Calculated properties

Calculations on CdZn4Te5 (312) (space group No. 82) with r²SCAN+rVV10 yield a specific surface energy of 0.4 J m⁻².